DFT results

According to r2SCAN+rVV10, the etch step (*Si)(*SiH)SiF2 + HCl(g) → (*SiH)SiClF2 + *SiH (HCl breaking the Si-Si back bond; once the site has reacted with 1 HF) on Si(110), with one H on each top Si atom (1.25 nm² cell) has a final-state length of the newly formed Si–Cl bond of 2.04 Å and a final-state length of the newly formed Si–H bond of 1.49 Å.
According to r2SCAN+rVV10, the etch step (*O)2SiF2 + Cl2(g) → (*O)SiClF2 + *OCl (Cl2 breaking the Si-O back bond; once the site has reacted with 1 HF) on SiO2 (amorphous, free surface OH: 1.4 nm⁻²) (at the Si atom initially bonded to two F (1.58, 1.58 Å) and two O (1.59, 1.60 Å), 1.59 Å bond cleaved, 1.45 nm² surface cell) (remark: one patch of a glass that a learned potential made; one site of one small amorphous model; the surface is metastable, as it has a lower form) has a final-state length of the newly formed Si–Cl bond of 2.00 Å and a final-state length of the newly formed O–Cl bond of 1.68 Å.